- monoclinic CrGeO₃(OH) (space group Pm): r2SCAN meta-GGA net magnetic moment 0.00 μB/atom
- tetragonal Rb₂CdBr₂F₂ (space group I4/mmm): r²SCAN+rVV10 net magnetic moment 0.00 μB/atom
- tetragonal V₂OsIr₂Zn (space group P4̄m2): r2SCAN meta-GGA net magnetic moment 0.10 μB/atom
- hexagonal TaWOs₆ (space group P6₃/mmc): DFT (PBE) net magnetic moment 0.00 μB/atom
- tetragonal ScVNi₂Ge₂ (space group P4̄m2): r2SCAN meta-GGA net magnetic moment 0.00 μB/atom
- tetragonal LaPdZn₄Ge₂ (space group P4/mmm): r2SCAN meta-GGA net magnetic moment 0.00 μB/atom
- orthorhombic PrFe₂SiC (space group Cmcm): DFT (PBE) (remark: 4f moments left out) net magnetic moment 0.00 μB/atom
- V(BF4)F (space group I-4): r²SCAN+U net magnetic moment 0.00 μB/atom